Calculated properties

formula  case  functional  remark  result
the aqueous cleavage of the Si-C bond of Si(OH)3-CF3 (a cluster model of a low-k film, as made or after a plasma) by water  3 further explicit waters, in pure water, associative path  r2SCAN-D4/SMD//B3LYP-D4  this method missed its lab check  ΔG‡ at 25 °C (maximum rise in G from the reactants or any prior minimum) 88.8 kJ mol⁻¹; base-10 logarithm of the per-bond Eyring rate (s⁻¹) in neat water at 25 °C -2.8
aqueous cleavage of the Ge-Si bond of Ge(OH)-Si at a corner of a ten-atom cage cut from silicon and capped with H, as on a (111) face, with Si elsewhere (a cluster model of SiGe) by water  adduct-free direct route in pure H₂O, 3 explicit waters in addition to the reactants  r2SCAN-D4/SMD//B3LYP-D4  this method missed its lab check; ωB97M-V's barriers for Ge and SiGe are far above those from measured etch rates  ΔG‡ at 25 °C (maximum rise in G from the reactants or any prior minimum) 141.9 kJ mol⁻¹; base-10 logarithm of the per-bond Eyring rate (s⁻¹) in neat water at 25 °C -12.1
GeH(OH)2-SiH3 + NH4⁺/F⁻ (aqueous Ge–Si cleavage, SiGe cluster model)  microsolvated by 3 additional H2O, c(preassociated etchant) = 1 mol/L, associative path  ωB97M-V/C-PCM//B3LYP-D4  this method missed its lab check; ωB97M-V's barriers for Ge and SiGe are far above those from measured etch rates  ΔG‡ at 25 °C (maximum rise in G from the reactants or any prior minimum) 131.1 kJ mol⁻¹; base-10 logarithm of the per-bond Eyring rate in s⁻¹ at 25 °C and a pre-associated etchant concentration of 1 mol L⁻¹ -10.2
aqueous oxidation of the Si-As bond of SiH2(OH)-AsH2 (a cluster model of arsenic-doped silicon) by peracetic acid  with 3 more explicit water molecules and 1 mol dm⁻³ etchant, oxidation in more than one step, not the most favourable route found  LC-ωPBE-D3(BJ)/SMD//B3LYP-D4  this method missed its lab check  ΔG‡ at 25 °C (maximum rise in G from the reactants or any prior minimum) 111.8 kJ mol⁻¹
Si–O bond-breaking reaction of SiF3-OSn(OH)3 (a molecular model of tin silicate) with HF and H3O⁺ acting together in water  microsolvated by 3 additional H2O, c(preassociated etchant) = 1 mol/L, associative path  PBE0-D3(BJ)/SMD//B3LYP-D4  this method missed its lab check; the metal has fewer neighbors than in many solids, so may react far more easily than its film; the metal may hold too few waters; forms with a further bridge, which can be much lower, were left out  ΔG‡ at 25 °C (maximum rise in G from the reactants or any prior minimum) 30.0 kJ mol⁻¹; base-10 logarithm of the per-bond Eyring rate in s⁻¹ at 25 °C and a pre-associated etchant concentration of 1 mol L⁻¹ 7.5
bond-breaking attack by aqueous F⁻ on the Si–O bond of the Ga-silicate model cluster SiF3–OGa(OH)2(H2O)  explicit solvation by 3 further H2O, 1 mol dm⁻³ etchant, associative mechanism as an alternative to the lowest route found  PBE0-D3(BJ)/SMD//B3LYP-D4  this method missed its lab check; the metal has fewer neighbors than in many solids, so may react far more easily than its film; the metal may hold too few waters; forms with a further bridge, which can be much lower, were left out  ΔG‡ at 25 °C (maximum rise in G from the reactants or any prior minimum) 37.7 kJ mol⁻¹
Ti-O bond breaking by acid hydrolysis (H3O⁺, aqueous) in the TiF3-OTi(OH)3 cluster model of TiO2  reactants plus 3 explicit H2O, etchant conc. 1 M, hydrolysis route  LC-ωPBE-D3(BJ)/SMD//B3LYP-D4  this method missed its lab check; the metal has fewer neighbors than in many solids, so may react far more easily than its film; the metal may hold too few waters; ωB97M-V's barriers on metals are below measured ones; forms with a further bridge, which can be much lower, were left out  ΔG‡ at 25 °C (maximum rise in G from the reactants or any prior minimum) 43.4 kJ mol⁻¹; lg(k/s⁻¹) per bond from Eyring theory at 25 °C and c(etchant) = 1 mol/L 5.2
Si–O bond-breaking step in the wet etching of SiO2 (modeled by the Si(OSiH3)3-OSiH3 cluster) by aqueous HF with HCl  associative route in 1 M pre-associated etchant with 3 extra explicit solvent waters, an alternative to the lowest-lying route located  PBE0-D3(BJ)/SMD//B3LYP-D4  this method missed its lab check  ΔG‡ at 25 °C (maximum rise in G from the reactants or any prior minimum) 85.7 kJ mol⁻¹
oxidation of SiH2(OH)-SiH3 (a cluster analogue of silicon) at its Si-Si linkage by H2O2 plus NH3 in aqueous media  +3 explicit H2O, [preassociated etchant] = 1 M, stepwise oxidation  r2SCAN-D4/SMD//B3LYP-D4  this method missed its lab check  ΔG‡ at 25 °C (maximum rise in G from the reactants or any prior minimum) 29.0 kJ mol⁻¹; base-10 logarithm of the per-bond Eyring rate in s⁻¹ at 25 °C and a pre-associated etchant concentration of 1 mol L⁻¹ 7.7
F⁻-induced Ge–O bond scission in the SiGe model cluster GeH(SiH3)2-OH in water  with 3 extra explicit water molecules and 1 M etchant, via an associative route  LC-ωPBE-D3(BJ)/SMD//B3LYP-D4  this method missed its lab check; rough, as its top isn't a saddle  ΔG‡ at 25 °C (maximum rise in G from the reactants or any prior minimum) 94.0 kJ mol⁻¹; lg(k/s⁻¹) per bond from Eyring theory at 25 °C and c(etchant) = 1 mol/L -3.7
H3O⁺-assisted cleavage of the Ge–O bond by HF in water for the GeF3-OGe(OH)3 cluster model of GeO2  associative route in 1 M pre-associated etchant with 3 extra explicit solvent waters, an alternative to the lowest-lying route located  ωB97M-V/C-PCM//B3LYP-D4  this method missed its lab check; rough, as a constrained structure stands in for a saddle  ΔG‡ at 25 °C (maximum rise in G from the reactants or any prior minimum) 48.5 kJ mol⁻¹
aqueous cleavage of the Si-N bond of Si(OPO(OH)2)(OH)2-NHSiH3 (a cluster model of nitride in phosphoric acid) by F⁻ with NH4⁺  microsolvated by 3 additional H2O, c(preassociated etchant) = 1 mol/L, associative path  LC-ωPBE-D3(BJ)/SMD//B3LYP-D4  this method missed its lab check; a deeper minimum may come first, from which it would be higher; ωB97M-V's Si-N barriers are far below those from measured etch rates  ΔG‡ at 25 °C (maximum rise in G from the reactants or any prior minimum) 38.5 kJ mol⁻¹; base-10 logarithm of the per-bond Eyring rate in s⁻¹ at 25 °C and a pre-associated etchant concentration of 1 mol L⁻¹ 6.1
the aqueous cleavage of the Si-O bond of Si(CH3)2(OH)-OSiH3 (a cluster model of a low-k organosilicate) by F⁻ with NH4⁺  3 further explicit waters, etchant at 1 mol/L, its parts already together, associative path  ωB97M-V/SMD//B3LYP-D4  this method missed its lab check  ΔG‡ at 25 °C (maximum rise in G from the reactants or any prior minimum) 73.3 kJ mol⁻¹; base-10 logarithm of the per-bond Eyring rate in s⁻¹ at 25 °C and a pre-associated etchant concentration of 1 mol L⁻¹ -0.1
oxidation of SiHF2-SiH3 (a cluster analogue of silicon) at its Si-Si linkage by H2O2 plus NH3 in aqueous media  +3 explicit H2O, [preassociated etchant] = 1 M, stepwise oxidation  ωB97M-V/SMD//B3LYP-D4  this method missed its lab check  ΔG‡ at 25 °C (maximum rise in G from the reactants or any prior minimum) 32.3 kJ mol⁻¹; base-10 logarithm of the per-bond Eyring rate in s⁻¹ at 25 °C and a pre-associated etchant concentration of 1 mol L⁻¹ 7.1
aqueous-phase reaction of SiH3-OH with water that breaks the Si–O bond  associative pathway in pure water, 3 extra explicit H2O  LC-ωPBE-D3(BJ)/SMD//B3LYP-D4  this method missed its lab check  ΔG‡ at 25 °C (maximum rise in G from the reactants or any prior minimum) 90.5 kJ mol⁻¹; base-10 logarithm of the per-bond Eyring rate (s⁻¹) in neat water at 25 °C -3.1
aqueous-phase Si-Si bond-breaking reaction of HF with Si(OH)3-Si(SiH3)(GeH3)2 (a model compound for SiGe)  with 3 extra explicit water molecules and 1 M etchant, via an associative route  LC-ωPBE-D3(BJ)/SMD//B3LYP-D4  this method missed its lab check  ΔG‡ at 25 °C (maximum rise in G from the reactants or any prior minimum) 74.4 kJ mol⁻¹; lg(k/s⁻¹) per bond from Eyring theory at 25 °C and c(etchant) = 1 mol/L -0.2
F⁻-induced Ti–O bond scission in the TiO2 model cluster Ti(OH)2F-OTi(OH)3 in water  explicit solvation by 3 extra H2O, etchant conc. 1 M, alternate mechanism to the lowest found, via initial addition of the new ligand to the metal  LC-ωPBE-D3(BJ)/SMD//B3LYP-D4  this method missed its lab check; the metal has fewer neighbors than in many solids, so may react far more easily than its film; the metal may hold too few waters; ωB97M-V's barriers on metals are below measured ones; forms with a further bridge, which can be much lower, were left out  ΔG‡ at 25 °C (maximum rise in G from the reactants or any prior minimum) 55.2 kJ mol⁻¹
the aqueous cleavage of the Zn-O bond of Zn(OH)(H2O)2-OGa(OH)2(H2O) (a cluster model of an oxide of In, Ga, Zn or Sn, such as IGZO or ITO) by HF  3 further explicit waters, etchant at 1 mol/L, a path on which the metal first binds the new group  r2SCAN-D4/SMD//B3LYP-D4  this method missed its lab check; the metal has fewer neighbors than in many solids, so may react far more easily than its film; the metal may hold too few waters; ωB97M-V's barriers on metals are below measured ones; forms with a further bridge, which can be much lower, were left out  ΔG‡ at 25 °C (maximum rise in G from the reactants or any prior minimum) 31.6 kJ mol⁻¹; lg(k/s⁻¹) per bond from Eyring theory at 25 °C and c(etchant) = 1 mol/L 7.3
aqueous-phase peracetic acid oxidation of the Ge-Si bond in a GeH2F-SiH3 cluster representing SiGe  3 additional explicit water molecules, 1 M etchant, stepwise oxidation  ωB97M-V/C-PCM//B3LYP-D4  this method missed its lab check; ωB97M-V's barriers for Ge and SiGe are far above those from measured etch rates  ΔG‡ at 25 °C (maximum rise in G from the reactants or any prior minimum) 95.3 kJ mol⁻¹; lg(k/s⁻¹) per bond from Eyring theory at 25 °C and c(etchant) = 1 mol/L -3.9
aqueous oxidation of the Si-H bond of SiH2(CH3)-H (a cluster model of hydrogen-rich SiC or SiCO) by peracetic acid  3 extra explicit H2O, [etchant] = 1 M, one-step oxidation, not the lowest path found  LC-ωPBE-D3(BJ)/SMD//B3LYP-D4  this method missed its lab check  ΔG‡ at 25 °C (maximum rise in G from the reactants or any prior minimum) 162.1 kJ mol⁻¹
the aqueous cleavage of the Si-N bond of SiF3-NHSiH3 (a cluster model of silicon nitride) by acid hydrolysis with H3O⁺  2 further explicit waters, etchant at 1 mol/L, an alternative to the lowest path found, associative path  DLPNO-CCSD(T)/CBS//B3LYP-D4 plus ωB97M-V/SMD solvation  this method missed its lab check; ωB97M-V's Si-N barriers are far below those from measured etch rates  ΔG‡ at 25 °C (maximum rise in G from the reactants or any prior minimum) 55.6 kJ mol⁻¹
the aqueous cleavage of the Ta-O bond of TaO(OH)2-OTaO(OH)2 (a cluster model of Ta2O5) by HF  2 further explicit waters, etchant at 1 mol/L, a path on which the metal first binds the new group  r2SCAN-D4/SMD//B3LYP-D4  this method missed its lab check; the vibrations don't confirm a saddle; the metal has fewer neighbors than in many solids, so may react far more easily than its film; the metal may hold too few waters; ωB97M-V's barriers on metals are below measured ones; forms with a further bridge, which can be much lower, were left out  ΔG‡ at 25 °C (maximum rise in G from the reactants or any prior minimum) 65.7 kJ mol⁻¹; lg(k/s⁻¹) per bond from Eyring theory at 25 °C and c(etchant) = 1 mol/L 1.3
HF/H3PO4-mediated aqueous cleavage of the B-O bond, borosilicate glass cluster model B(OH)F-OSi(OH)3  microsolvated by 3 additional H2O, c(preassociated etchant) = 1 mol/L, associative path  PBE0-D3(BJ)/SMD//B3LYP-D4  this method missed its lab check; rough, as its top isn't a saddle  ΔG‡ at 25 °C (maximum rise in G from the reactants or any prior minimum) 48.5 kJ mol⁻¹; base-10 logarithm of the per-bond Eyring rate in s⁻¹ at 25 °C and a pre-associated etchant concentration of 1 mol L⁻¹ 4.3
aqueous cleavage of the Ge-H bond of GeH3-H by HF2⁻ with NH4⁺  direct reaction with 1 M pre-associated etchant without forming an adduct, 3 extra explicit solvent waters  DLPNO-CCSD(T)/CBS//B3LYP-D4 plus ωB97M-V/SMD solvation  this method missed its lab check; ωB97M-V's barriers for Ge and SiGe are far above those from measured etch rates  ΔG‡ at 25 °C (maximum rise in G from the reactants or any prior minimum) 144.1 kJ mol⁻¹; base-10 logarithm of the per-bond Eyring rate in s⁻¹ at 25 °C and a pre-associated etchant concentration of 1 mol L⁻¹ -12.4
aqueous Si–N cleavage of the Si(OH)3-NHSiH3 cluster model of SiN_x with water as the reactant and HF as the promoter  with 3 extra explicit water molecules and 1 M etchant, via an associative route  LC-ωPBE-D3(BJ)/SMD//B3LYP-D4  this method missed its lab check; another of the molecules may react from a side branch more easily; ωB97M-V's Si-N barriers are far below those from measured etch rates  ΔG‡ at 25 °C (maximum rise in G from the reactants or any prior minimum) 52.6 kJ mol⁻¹; lg(k/s⁻¹) per bond from Eyring theory at 25 °C and c(etchant) = 1 mol/L 3.6
Si-O bond breaking by acid hydrolysis (H3O⁺, aqueous) in the SiF3-OSi(OH)3 cluster model of SiO2  with 6 extra explicit water molecules and 1 M etchant, via an associative route  r2SCAN-D4/SMD//B3LYP-D4  this method missed its lab check; probably too high, as the hydronium must stay beside the bond  ΔG‡ at 25 °C (maximum rise in G from the reactants or any prior minimum) 37.5 kJ mol⁻¹; lg(k/s⁻¹) per bond from Eyring theory at 25 °C and c(etchant) = 1 mol/L 6.2
aqueous cleavage of the Si-O bond of Si(OH)3-OC2H5 (a cluster model of deposited SiO2) by water (helped by H3PO4)  with 3 extra explicit water molecules and 1 M etchant, via an associative route  LC-ωPBE-D3(BJ)/SMD//B3LYP-D4  this method missed its lab check  ΔG‡ at 25 °C (maximum rise in G from the reactants or any prior minimum) 68.5 kJ mol⁻¹; lg(k/s⁻¹) per bond from Eyring theory at 25 °C and c(etchant) = 1 mol/L 0.8
Si–Ge bond oxidation in SiH3-GeH3 (SiGe model cluster) by aqueous ClO⁻  3 extra explicit waters, c(etchant) = 1 mol/L, oxidation in one step  PBE0-D3(BJ)/SMD//B3LYP-D4  this method missed its lab check; only the oxidant's O transfer was searched, and its Cl transfer may be much faster; ωB97M-V's barriers for Ge and SiGe are far above those from measured etch rates  ΔG‡ at 25 °C (maximum rise in G from the reactants or any prior minimum) 54.0 kJ mol⁻¹; lg(k/s⁻¹) per bond from Eyring theory at 25 °C and c(etchant) = 1 mol/L 3.3
HF-induced Si–Si bond scission in the silicon model cluster SiF3–SiH(SiH3)2 in the aqueous phase  with 3 extra explicit water molecules and 1 M etchant, via an associative route  ωB97M-V/SMD//B3LYP-D4  this method missed its lab check; B3LYP-D4 and ωB97M-V disagree, so the saddle may be misplaced; a lower path may exist  ΔG‡ at 25 °C (maximum rise in G from the reactants or any prior minimum) 83.5 kJ mol⁻¹; lg(k/s⁻¹) per bond from Eyring theory at 25 °C and c(etchant) = 1 mol/L -1.8; base-10 logarithm of the second-order rate constant per bond in L/(mol·s) from the Eyring equation at 25 °C and infinite dilution -1.8
H3PO4-mediated Hf–O bond scission in the HfO2 model cluster Hf(OH)3-OHf(OH)3 in water  4 extra explicit H2O, [etchant] = 1 M, incoming ligand coordinates to the metal first  r2SCAN-D4/SMD//B3LYP-D4  this method missed its lab check; the metal has fewer neighbors than in many solids, so may react far more easily than its film; the metal may hold too few waters; ωB97M-V's barriers on metals are below measured ones; forms with a further bridge, which can be much lower, were left out  ΔG‡ at 25 °C (maximum rise in G from the reactants or any prior minimum) 48.0 kJ mol⁻¹; lg(k/s⁻¹) per bond from Eyring theory at 25 °C and c(etchant) = 1 mol/L 4.4
the aqueous cleavage of the Si-Ge bond of Si(OH)3-GeH3 (a cluster model of SiGe) by F⁻ with NH4⁺  3 further explicit waters, etchant at 1 mol/L, its parts already together, associative path  ωB97M-V/C-PCM//B3LYP-D4  this method missed its lab check; ωB97M-V's barriers for Ge and SiGe are far above those from measured etch rates  ΔG‡ at 25 °C (maximum rise in G from the reactants or any prior minimum) 34.7 kJ mol⁻¹; base-10 logarithm of the per-bond Eyring rate in s⁻¹ at 25 °C and a pre-associated etchant concentration of 1 mol L⁻¹ 6.7
cleavage of the Ge-Ge linkage in Ge(OGeH3)(GeH3)2-GeH3, a cluster model of Ge beneath its native oxide, by aqueous OH⁻  extra explicit H2O: 3, etchant: 1 mol/L, pathway: direct, no adduct  ωB97M-V/SMD//B3LYP-D4  this method missed its lab check; ωB97M-V's barriers for Ge and SiGe are far above those from measured etch rates  ΔG‡ at 25 °C (maximum rise in G from the reactants or any prior minimum) 82.7 kJ mol⁻¹; lg(k/s⁻¹) per bond from Eyring theory at 25 °C and c(etchant) = 1 mol/L -1.7; base-10 logarithm of the second-order rate constant per bond in L/(mol·s) from the Eyring equation at 25 °C and infinite dilution -1.7